Simulation summary

When trigonal TaTi$_{5}$C$_{4}$Si$_{2}$ (space group P3m1) is calculated with r²SCAN, the unit-cell parameter a is 3.073 Å, the lattice parameter c is 17.75 Å, the ρ$_{calc}$ is 5.997 g/cc and the avg. NN distance r$_{NN}$ is 2.216 Å.